Task: estimate the hybrid DFT (HSE06) result for ruthenium replacing cobalt (Ru(Co)) in L21 AlCo2Fe (doped with 25% ruthenium) (remark: doubtful: the cells may be in different spin or electronic states, so their differences needn't come from the stated change).
Answer: density of states within about 0.4 eV of the Fermi level 0.327 states/eV per atom, spin polarisation near the Fermi level -27.60 %, net spin moment of the cell 10.15 μB and largest spin moment on one atom 3.306 μB

Task: estimate the DFT-PBEsol result for HfZrPdS6 (P1).
Answer: hole mass (harmonic mean over directions) 1.361 m_e and energy of mixing from Zr2PdS6 and Hf2PdS6 in the P-1 structure 0.265 meV/atom

Task: estimate the DFT-PBEsol result for BeSeTe3Zn3 (#8) (remark: doubtful).
Answer: static dielectric constant 10

Q: What does DFT (r2SCAN) give for a neutral strontium-site vacancy (V(Sr)) (site 2 of 2) in CuSr (#62) (32-atom simulation cell)?
A: The mean outward shift of the defect site's first shell of neighbours is 0.076 Å and the largest shift of a host atom is 0.225 Å.

Q: What does vdW-DF-cx give for a neutral aluminum-site vacancy (V(Al)) in AlAu2Sr2 (#12) (30-atom cell, chemical potentials of the pure elements) (remark: doubtful: it includes the strain energy of another functional's geometry)?
A: The formation energy is 1.3 eV.

Task: estimate the PET-OMAD-S (machine-learned potential) result for LiPdScSn (110) (#216) (slab thickness = 11.4 Å).
Answer: surface energy 1.2 J/m2

Q: What does optB88-vdW+U give for Ga3GdPd2 (#191)?
A: The net magnetic moment is 1.2 μB/atom.

Task: estimate the PET-OMat-S (machine-learned potential) result for Ag2CoCu3Ni6Sn4 (#8).
Answer: volume 14 Å³/atom

Q: What does DFT-PBEsol give for a neutral C interstitial in In3Sn (Pm-3m) (32-atom cell, In-rich) (remark: doubtful)?
A: The formation energy is 2.8 eV.

Q: What does DFT-PBEsol give for GeIO6Rb (11-20) (#149) (slab thickness = 5.1 Å)?
A: The calculated smallest direct gap is 1.198 eV.

Q: What does DFT-PBEsol give for Co5Pt2 (001) (#12) (slab thickness = 17.1 Å)?
A: The mean distance to the nearest neighbour is 2.469 Å, the distance between the film's outermost nuclei is 15.76 Å and the shortest distance between two atoms is 2.350 Å.

Task: estimate the DFT (r2SCAN) result for a neutral zinc-site vacancy (V(Zn)) (site 3 of 3) in Au3Ba2SnZn4 (#115) (30-atom cell, chemical potentials of the pure elements).
Answer: formation energy 0.6 eV

Task: estimate the hybrid DFT (HSE06) result for germanium replacing antimony (Ge(Sb)) (next to 1 Ga and 3 In) in As5Ga6In2Sb3 (#156) (on 1 of 9 sublattice sites).
Answer: calculated gap between filled and empty levels 0.000 eV

Task: estimate the optPBE-vdW result for AgCu3Zn4 (#166).
Answer: density of states within about 0.4 eV of the Fermi level 0.276 states/eV per atom and energy of mixing from ZnAg and ZnCu in the Fd-3m structure 22.57 meV/atom

Task: estimate the DFT (LDA) result for a neutral iodine-on-germanium antisite (I(Ge)) in BrCsGeI2 (#1) (30-atom simulation cell) (remark: doubtful).
Answer: net spin moment of the cell 0.077 μB and largest spin moment on one atom 0.020 μB

Task: estimate the DFT (r2SCAN) result for bismuth replacing silicon (Bi(Si)) in A15 Nb3Si (#223) (doped with 12.5% bismuth).
Answer: density of states within about 0.4 eV of the Fermi level 0.979 states/eV per atom